Crystal, Case, Functional, Remark, Result
GaP (F-43m) with Se on 3.12% of the P sites (7.7×10²⁰ cm⁻³), "periodic array of neutral dopants, at the undoped r2SCAN lattice, no spin-orbit coupling", DFT-r2SCAN, not checked against measurements, "rigid-band Fermi level above the CBM of the pristine host at the same electron density 0.215 eV; DOS at the Fermi level in the rigid-band approximation (undoped host, same electron density) 6.6e+21 per eV per cm³"
gas-phase reaction Si(OCH3)3(OH) + H2O → Si(OCH3)2(OH)2 + CH3OH, -, r²SCAN-D4//ωB97X-D3(BJ), the same calculation in ωB97M-V missed its lab check on activation energies, activation enthalpy at 298 K relative to the separated reactants on the singlet surface 69.3 kJ mol⁻¹